Simulation summary

r2SCAN+rVV10 predicts that NaTaO3 (Imma) has a computed E_g^dir of 3.04 eV. As measured, NaTaO3 (orthorhombic, Pnma) has a band gap of 4.1 eV (direct).
r²SCAN predicts that orthorhombic HgO has an effective hole mass m_h* along the direction of largest mass of 6.19 mₑ, a minimum same-k energy spacing between the topmost valence band and the next near the valence band maximum of 0.00 eV and a minimum energy separation to the next conduction band for states near the CBM of 1.22 eV.
r2SCAN+rVV10, averaged at 300 K predicts that cotunnite-type PbBr2 (Pnma) has an average hole effective mass of 1.85 mₑ.
r2SCAN with independent particles and HSE06's gap, where absorption reaches 1 per μm gives Ca3MgTiN4 (P-1) (remark: by direct transitions alone, 0.31 eV above the indirect gap) a photon energy at α = 1 × 10⁴ cm⁻¹ of 3.18 eV.
HSE06+D3 predicts that monoclinic CaF5Ga (#15) has a computed E_g^dir of 8.50 eV, a crystallographic density D_x of 3.50 g/cm^3 and an energy relative to the most stable decomposition products of -4 meV atom⁻¹.
r2SCAN+rVV10 gives trigonal LiTe2Ti (#164) (remark: the magnetic order is undecided) a largest atom-resolved magnetic moment of 0.93 μB, a μ_0M of 0.12 T and an energy of the lowest non-ferromagnetic order relative to the ferromagnetic state of 2 meV per magnetic atom.
GGA-PBEsol gives ThIrSn (P-62m) an enthalpy of formation of -0.89 eV/atom.
r²SCAN predicts that Cu2PtGe (P4/mmm) has a crystallographic density D_x of 12.25 g/cm^3, an atomization energy per atom of 4.46 eV/atom and a total density of states (TDOS) at E_F of 0.411 per eV per atom.
r2SCAN, for the best-conducting or the mean polarisation predicts that rhombohedral GeLi3 (#166) (remark: above a zero of ε1 at 1.47 eV that is too damped to count) has a lowest plasmon energy (best-conducting or mean polarization) of 13.16 eV.
r²SCAN predicts that tetragonal Au3In4La (#123) has an enthalpy of formation of -0.55 eV/atom.
r2SCAN+rVV10 predicts that RbTaB6O12 (R-3) has an enthalpy of formation of -2.69 eV/atom.
HSE predicts that cubic Cd6O8Pt (#225) has a computed E_g^dir of 1.10 eV, a crystallographic density D_x of 8.16 g/cm^3 and an energy relative to the most stable decomposition products of -12 meV atom⁻¹.